## OH-terminated m-HfO₂(-111) (terminal OH: 2.3 nm⁻², bridging OH: 2.3 nm⁻²), surface Hf atom (bonded to 6 O, and to O of the adsorbate; 1.6 Å below the adsorbate-free surface's top heavy atom) beside the adsorbed product of the step O-H* + O-AlMe(OiPr)* → (O)2Al(OiPr)* + CH4 (earlier: AlMe2(OiPr) monomer binds at O-H and loses Me as CH4), coverage 0.76 per nm²
r²SCAN ΔSCF on r²SCAN+rVV10 geometries results
remark: its lab check passed, but had no case like this; its calibration, in a metal, may not carry over; the product may have lower forms; less sure for a transition metal in a compound
core-level Hf 4f7/2 binding energy (from the vacuum level of the adsorbate-free surface, calibrated to one measured line): 21.58 eV